First-principles data

Compound  Case  Method  Remark  Result
Cl-doped monolayer MoS2, Cl substituting for S at 1.4 nm⁻²  reaction S(surface) + 1/2 Cl2(g) → Cl(surface) + 1/2 S2(g), 1.40 nm² slab cell  r2SCAN+rVV10  not checked against measurements  mean differential reaction energy over the range from zero to this coverage 1.54 eV
TiN(001)/m-HfO2(010)/TiN(001) stack with 3.7 extra O atoms per nm²  Ti atom (bonded to 6 N at 2.10 to 2.15 Å; 4.2 Å into the electrode from the electrode's outer plane) in a stack  LAK ΔSCF on r2SCAN geometries  atoms' shifts narrowly missed their lab check; one small model of the interface  Ti 2p3/2 binding energy relative to the Fermi level, calibrated to one measured line 454.84 eV; Ti 2p BE shift vs. the electrode-interior average 0.00 eV
the reaction Al(CH3O)Cl2* → AlCl2* + CH3O* on Al-terminated Al3Ta(110)  -  harmonic transition-state theory on optB88-vdW//rev-vdW-DF2  the same calculation in rev-vdW-DF2 missed its lab check on barriers  log10 k_f(200 °C) in s⁻¹ 2.8; log10 k_f(300 °C) in s⁻¹ 4.5; log10 k_f(400 °C) in s⁻¹ 5.7; log10 of the backward rate constant in site⁻¹ s⁻¹ at 300 °C and unit coverages 11.3; log10 of the probability of reaction per surface impingement from the gas at 300 °C 0.0
4H-silicon carbide  Al_i, polytype 4H, defect charge +3, defect conc. 1E20/cm3, temp. 300 K, RTA, excl. free-carrier scattering  PBEsol (partly with r2SCAN force constants) + T-matrix and Boltzmann transport  the same calculation in r2SCAN missed its lab check on dopants that give free carriers; the defect's scattering is probably a little low  frequency at which the cumulative κ_L reaches 50% of its total 3.5 THz; phonon MFP at 50% thermal conductivity accumulation 1100 nm
reaction NH* + O* → OH* + N* on Si-terminated NiSi2(111)  -  rev-vdW-DF2  this method missed its lab check; a lower minimum lies just before the saddle; the top lies below the separated reactants or products  activation energy E_a (reference: reactants adsorbed separately) -0.11 eV
the gas-phase dissociation VO2Br → VO2 + Br  -  CCSD(T)//ωB97X-D3(BJ)  not checked against measurements; some of this molecule's thresholds have a large triples correction  bond dissociation energy (BDE) at 0 K 3.89 eV
gaseous InCl2(SMe)⁺  doublet, cation of: dichloro(methanethiolato)indium  ωB97X-D3(BJ)  -  Hirshfeld spin population on the methanethiolato ligand 0.97
the gas-phase reaction Al(EtCp)Cl2 → Al(CH3)Cl2 + cyclo[C(CH2)CHCHCHCH]  -  CCSD(T)//PBE0-D3(BJ)  not checked against measurements  heat of reaction, ΔH, at 298 K 144.0 kJ/mol
(In, Ta) co-doped monoclinic Hf0.5Zr0.5O2 (P21/c) with 3.12% In and 3.12% Ta on the cation sites  zero stress, one Hf15Zr15InTaO64 special quasirandom structure (SQS)  r2SCAN+rVV10  -  average effective coordination number of In 6.6; mean bond length at In sites 2.193 Å; average effective coordination number of Hf 6.7; mean bond length at Hf sites 2.128 Å; average effective coordination number of Zr 6.7; mean bond length at Zr sites 2.139 Å
surface reaction CH3NH_ads → CH2NH_ads + H_ads on single-crystal Ru(10-11)  -  harmonic transition-state theory on r2SCAN+rVV10//rev-vdW-DF2  the same calculation in rev-vdW-DF2 missed its lab check on barriers  log10 k_f(200 °C) in s⁻¹ 8.6; log10 k_f(300 °C) in s⁻¹ 9.3; log10 k_f(400 °C) in s⁻¹ 9.9; log10 of the backward rate constant in site⁻¹ s⁻¹ at 300 °C and unit coverages 2.7
amorphous indium zinc oxide with an atomic In:Zn ratio of 1:1  H atom (of a hydroxyl; nearest O at 1.065 and 1.36 Å; its O has In at 2.15 Å (which has 6 O), In at 2.24 Å (5 O), In at 2.36 Å (6 O)) at interstitial H (charge +1; as a hydroxyl; nearest metals In at 2.6 Å, In at 2.6 Å, In at 2.7 Å, In at 2.8 Å and In at 2.8 Å)  LAK on r2SCAN geometries  such values missed their lab check, which had only other elements; a learned potential made the glass; includes a lasting rearrangement of the glass  ²H quadrupole coupling C_Q (eQV_zz/h) 0.081 MHz; η (EFG) 0.03
cyclo[C(CH3)CH2CH2CH2CH] adsorbed on Sc/Si-terminated ScSi(010) (axes c < a < b)  -  r2SCAN+rVV10//rev-vdW-DF2  the same calculation in rev-vdW-DF2 missed its lab check; the program warned about an electronic state  adsorption energy (negative values indicate binding) -0.92 eV; E_f (vs. CH4(g), H2(g)) 5.02 eV